{"formula": "free pair of neutral gallium and molybdenum atoms", "case": "lowest electronic state found", "xc": "scalar-relativistic r2SCAN", "energy difference ΔE between the second-lowest and lowest electronic configurations found at a separation of 2.4 Å [eV]": 0.07}
{"formula": "free pair of neutral niobium and technetium atoms", "case": "lowest electronic state found", "xc": "scalar-relativistic r2SCAN", "energy difference ΔE between the second-lowest and lowest electronic configurations found at a separation of 0.3 Å [eV]": 0.24, "energy difference ΔE between the second-lowest and lowest electronic configurations found at a separation of 0.35 Å [eV]": 0.79, "energy difference ΔE between the second-lowest and lowest electronic configurations found at a separation of 0.4 Å [eV]": 0.23, "energy difference ΔE between the second-lowest and lowest electronic configurations found at a separation of 0.45 Å [eV]": 0.42, "energy difference ΔE between the second-lowest and lowest electronic configurations found at a separation of 0.5 Å [eV]": 0.11, "energy difference ΔE between the second-lowest and lowest electronic configurations found at a separation of 0.6 Å [eV]": 0.25}
{"formula": "free pair of neutral zinc and cesium atoms", "case": "lowest electronic state found", "xc": "scalar-relativistic r2SCAN", "energy difference ΔE between the second-lowest and lowest electronic configurations found at a separation of 0.5 Å [eV]": 0.91, "energy difference ΔE between the second-lowest and lowest electronic configurations found at a separation of 0.6 Å [eV]": 0.41, "energy difference ΔE between the second-lowest and lowest electronic configurations found at a separation of 0.8 Å [eV]": 0.32, "energy difference ΔE between the second-lowest and lowest electronic configurations found at a separation of 0.9 Å [eV]": 0.68, "energy difference ΔE between the second-lowest and lowest electronic configurations found at a separation of 1 Å [eV]": 0.79, "energy difference ΔE between the second-lowest and lowest electronic configurations found at a separation of 1.1 Å [eV]": 0.72}
{"formula": "an isolated pair of neutral Cr and Re atoms", "case": "lowest electronic state found", "xc": "scalar-relativistic r2SCAN", "energy difference ΔE between the second-lowest and lowest electronic configurations found at a separation of 0.3 Å [eV]": 0.75, "energy difference ΔE between the second-lowest and lowest electronic configurations found at a separation of 0.4 Å [eV]": 0.08, "energy difference ΔE between the second-lowest and lowest electronic configurations found at a separation of 0.45 Å [eV]": 0.06, "energy difference ΔE between the second-lowest and lowest electronic configurations found at a separation of 0.5 Å [eV]": 0.11, "energy difference ΔE between the second-lowest and lowest electronic configurations found at a separation of 0.6 Å [eV]": 0.34, "energy difference ΔE between the second-lowest and lowest electronic configurations found at a separation of 0.7 Å [eV]": 0.22}
{"formula": "free pair of neutral platinum and lead atoms", "case": "lowest electronic state found", "xc": "scalar-relativistic r2SCAN", "energy difference ΔE between the second-lowest and lowest electronic configurations found at a separation of 0.5 Å [eV]": 0.81, "energy difference ΔE between the second-lowest and lowest electronic configurations found at a separation of 0.6 Å [eV]": 0.05, "energy difference ΔE between the second-lowest and lowest electronic configurations found at a separation of 0.7 Å [eV]": 0.93, "energy difference ΔE between the second-lowest and lowest electronic configurations found at a separation of 0.8 Å [eV]": 0.95, "energy difference ΔE between the second-lowest and lowest electronic configurations found at a separation of 1.1 Å [eV]": 0.99, "energy difference ΔE between the second-lowest and lowest electronic configurations found at a separation of 1.3 Å [eV]": 1}
{"formula": "an isolated pair of neutral Sn and Re atoms", "case": "lowest electronic state found", "xc": "scalar-relativistic r2SCAN", "energy difference ΔE between the second-lowest and lowest electronic configurations found at a separation of 1.8 Å [eV]": 0.78}
{"formula": "an isolated pair of neutral Li and Mn atoms", "case": "lowest electronic state found", "xc": "scalar-relativistic r2SCAN", "energy difference ΔE between the second-lowest and lowest electronic configurations found at a separation of 1.2 Å [eV]": 0.14, "energy difference ΔE between the second-lowest and lowest electronic configurations found at a separation of 1.3 Å [eV]": 0.26, "energy difference ΔE between the second-lowest and lowest electronic configurations found at a separation of 1.4 Å [eV]": 0.52, "energy difference ΔE between the second-lowest and lowest electronic configurations found at a separation of 1.5 Å [eV]": 0.79, "energy difference ΔE between the second-lowest and lowest electronic configurations found at a separation of 1.6 Å [eV]": 0.80, "energy difference ΔE between the second-lowest and lowest electronic configurations found at a separation of 1.8 Å [eV]": 0.56}
{"formula": "free pair of neutral vanadium and ruthenium atoms", "case": "lowest electronic state found", "xc": "scalar-relativistic r2SCAN", "energy difference ΔE between the second-lowest and lowest electronic configurations found at a separation of 0.9 Å [eV]": 0.59, "energy difference ΔE between the second-lowest and lowest electronic configurations found at a separation of 1 Å [eV]": 0.49, "energy difference ΔE between the second-lowest and lowest electronic configurations found at a separation of 1.1 Å [eV]": 0.31, "energy difference ΔE between the second-lowest and lowest electronic configurations found at a separation of 1.3 Å [eV]": 0.11, "energy difference ΔE between the second-lowest and lowest electronic configurations found at a separation of 1.5 Å [eV]": 0.84}